DFT results

* alpha-quartz SiO2, C(Si)-V(O) pair, net spin 0 μB at charge -2 and 1 μB at charge -3, in a metastable form at charge -2: DD-r2SCAN (remark: it has rearranged away from the named sites; an unsure charge correction) E(3-/2-) - E_VBM 9.22 eV, E_CBM - E(3-/2-) 1.36 eV
* (Li, Sc)-codoped w-ZnO with Li on 4.17% and Sc on 4.17% of cation sites, stress-free, one quasi-random Zn44Li2Sc2O48 cell, lowest unconstrained path found for polarization reversal in 48 formula units: HSE06 on r2SCAN+rVV10 geometries computed band-gap energy (at the transition state) 2.67 eV
* Ni2Si (space group Pnma, orthorhombic), Br(i) diffusion, at rest Br takes a site of Si and pushes that atom out, in the fastest direction, along [001], under 1 bar each of HBr and H2, as if the solution stayed dilute and no compound formed: r2SCAN+rVV10 + harmonic transition-state theory on rescaled r2SCAN geometries and vibrations (remark: not checked against measurements; the whole cell distorts with the interstitial, so it may depend much on the cell's size; the small cell strains the interstitial, raising its energy; the small cell strains the saddle, raising its energy; the whole cell distorts at a saddle, so it may depend much on the cell's size; one saddle of the network is mostly a move of host atoms, with an assumed prefactor; an unconverged hop may be higher; a lower path may have been missed) base-10 logarithm of the permeability in atoms per meter per second at 100 °C -104.4, base-10 logarithm of the permeability in atoms per meter per second at 400 °C -50.4, base-10 logarithm of the permeability in atoms per meter per second at 800 °C -25.2
* m-HfO2, Ca(Hf)-V(O) pair, in its lowest form at each charge: DD-r2SCAN (remark: the supercell may bias an open shell's anisotropy; not checked against measurements) lowest principal elastic dipole moment at charge -1 and E_F = E_v (positive sign: defect expands the lattice) 4.5 eV, median eigenvalue of P_ij for q = -1 and E_F = E_v (positive = lattice expansion) 6.6 eV, elastic dipole tensor, max. principal value (q = -1, E_F at VBM, > 0 for expansion) 11.8 eV
* orthorhombic-phase Hf0.5Zr0.5O2 with TiN(111) top and bottom electrodes and 5.6 O atoms added per nm², interstitial N (1.5 Å outside the electrode's outer plane that the polarization points towards; nearest its centre are N at 0.0 Å, Ti at 2.1 Å and Hf at 2.1 Å) in a stack: PBEsol on r2SCAN geometries (remark: atoms' shifts narrowly missed their lab check; one small model of the interface; the oxide has a head-to-head domain wall; includes a wider rearrangement of the stack) initial-state O 1s BE shift due to the defect for the atom with the higher of 2 distinct values 2.8 Å from its center -0.07 eV, defect-induced initial-state ΔE_B(O 1s) for one atom at a distance of 3.0 Å from the defect center -0.14 eV, defect-induced initial-state ΔE_B(N 1s) for one atom at a distance of 3.0 Å from the defect center -0.04 eV, defect-induced initial-state ΔE_B(O 1s) for one atom at a distance of 3.1 Å from the defect center -0.03 eV, initial-state contribution to the defect-induced N 1s binding-energy shift ΔE_B, averaged over 2 atoms at a distance of 3.1 Å from the defect center -0.02 eV, initial-state contribution to the defect-induced O 1s binding-energy shift ΔE_B, averaged over 3 atoms at a distance of 3.2 Å from the defect center -0.10 eV
* cubic Y2O3, Ca(Y)-Zr(Y) pair, in its lowest form at each charge: r2SCAN (remark: not checked against measurements) P_min (q = 0), lowest principal value of the elastic dipole tensor P_ij (P > 0 for expansion) -6.4 eV, intermediate eigenvalue of the elastic dipole tensor in charge state 0 (positive for lattice expansion) -5.0 eV, largest eigenvalue of the defect force-dipole tensor at charge 0 (positive when the defect expands the lattice) -3.4 eV
* HfSiO4 (space group I41/amd), Sb on Hf's site, charge -2, spin 1/2, about D2d symmetry, nucleus: Sb with 4 O at 2.25 Å, part of the defect and with the most spin: HSE06 (remark: this charge is never the stable one; the isotropic part lacks core polarization) ¹²¹Sb principal hyperfine coupling constant of smallest magnitude 491 MHz, antimony-121 hyperfine interaction tensor eigenvalue of second-largest magnitude -1376 MHz, largest-magnitude principal value of the ¹²¹Sb hyperfine tensor -1376 MHz
* AlN (space group F-43m, cubic), in tension along [100], other stresses relaxed: r2SCAN Young's modulus E in the linear elastic regime 198 GPa